First-principles data

When Br2 Cl1 Mn1 (Pnna) is calculated with r2SCAN, the Curie temperature is 102 K, the mean field temperature is 151 K, the Curie Weiss temperature is 151 K, the magnon bandwidth is 36 meV, the spin wave stiffness is 99 meV Å² and the exchange stiffness is 1.6 pJ/m.
We ran r2SCAN on Rh1 Sc1 Ti1 (P4/nmm) and found that its Curie temperature is 217 K, its spin wave stiffness is 290 meV Å² and its exchange stiffness is 1.5 pJ/m.
We ran r2SCAN on Cu1 Fe1 Sc2 (P4/mmm) and found that its Curie temperature is 660 K, its magnon bandwidth is 630 meV, its spin wave stiffness is 934 meV Å² and its exchange stiffness is 7.0 pJ/m.
When Sr3YFe2O9 (P-3m1) is calculated with r2SCAN, the Curie temperature is 270 K, the spin wave stiffness is 347 meV Å² and the exchange stiffness is 5.1 pJ/m.
When CrAl10 (Fd-3m) is calculated with r2SCAN, the Curie temperature is 145 K, the mean field temperature is 216 K, the Curie Weiss temperature is 216 K and the magnon bandwidth is 160 meV.
When Cr1 Mg6 O8 (Fm-3m) is calculated with r2SCAN+U, the Curie temperature is 3.5 K, the mean field temperature is 5.9 K, the Curie Weiss temperature is 5.9 K, the magnon bandwidth is 4.1 meV, the spin wave stiffness is 3.8 meV Å² and the exchange stiffness is 0.02 pJ/m.
When Cr2 Mn1 O6 V1 (P1) is calculated with r2SCAN, the Curie temperature is 231 K, the mean field temperature is 342 K, the Curie Weiss temperature is -249 K and the magnon bandwidth is 134 meV.
When Cu1 Pd5 (C2/m) is calculated with r2SCAN, the Curie temperature is 181 K.
When Cu7 Pt4 Rh1 (P-3m1) is calculated with r2SCAN, the Curie temperature is 154 K, the mean field temperature is 217 K and the Curie Weiss temperature is 217 K.
We ran r2SCAN on Ba2 In1 O6 Pt1 (Fm-3m) and found that its Curie temperature is 140 K, its spin wave stiffness is 405 meV Å² and its exchange stiffness is 1.2 pJ/m.
We ran r2SCAN on Ruddlesden-Popper Sr$_{3}$Fe$_{2}$O$_{7}$ and found that its Curie temperature is 104 K, its mean field temperature is 775 K, its Curie Weiss temperature is 775 K and its magnon bandwidth is 234 meV.
When quadruple perovskite YCu$_{3}$Mn$_{4}$O$_{12}$ is calculated with r2SCAN, the Curie temperature is 304 K, the mean field temperature is 345 K, the Curie Weiss temperature is 345 K, the magnon bandwidth is 89 meV, the spin wave stiffness is 337 meV Å² and the exchange stiffness is 7.1 pJ/m. In experiments on it, the Curie temperature is 394 K (CaCu3Mn4O12 type).